Computed values

| Formula | System | Functional | Remark | Adsorption energy before reaction (negative if bound) [eV] | Reaction energy (from the separated reactants to the separated products) [eV] | Reaction energy (from the separated reactants to the separated products, at the best site found) [eV] | Reaction energy (from the separated reactants to the adsorbed products, before desorption) [eV] | Desorption energy of the gaseous product [eV] |
|---|---|---|---|---|---|---|---|---|
| α-cristobalite SiO2(101) with 4.9 single silanols per nm² | reaction O-AlMe2* + MeOH → O-AlMe(OMe)* + CH4 (co-reactant's ligand exchange; following O-H* + AlMe3 → O-AlMe2* + CH4; the grafted Al is bonded to one O and one OH of the surface), 1.63 nm² cell | HSE06-D3(BJ)//r2SCAN+rVV10 | not checked against measurements | -0.98 | -0.98 | -1.81 | -1.26 | 0.28 |
| Si(100)-(2×1) with H-Si-Si-H surface dimers | reaction Si-H* + CoCp2 → Si-C5H5* + CoH(C5H5) (ligand's swap with surface hydrogen), 1.18 nm² supercell | r2SCAN+rVV10 | not checked against measurements | -0.53 | 1.87 | 1.79 | 0.51 | 1.36 |